Task: estimate the rev-vdW-DF2 result for cyclo[CH(O)CHCH2CH2CHCH] adsorbed on Ir(111).
Answer: closest O(ads)–Ir(surf) contact 1.98 Å, closest C(ads)–Ir(surf) contact 2.13 Å, r(O–C) within the adsorbate 1.41 Å, max. C-C bond length (adsorbate) 1.54 Å and r(C–H) within the adsorbate 1.14 Å

Q: What does DFT (PBEsol) give for a rutile TiO2 supercell (8 formula units) containing 1 oxygen vacancy and 2 Sc substituting for Ti (lowest arrangement found, (110) film clamped to the lattice of RuO2, space group Imm2) (remark: not checked against measurements; for one orientation of the dopants)?
A: The ΔE_strain relative to the unstrained structure is 55.6 meV per formula unit, the average in-plane normal stress (positive in tension) is -6.7 GPa, the in-plane strain εa imposed through the basal lattice constant (tensile > 0) is -3.88 % and the εin-plane imposed through lattice constant c (tensile strain positive) is 1.66 %.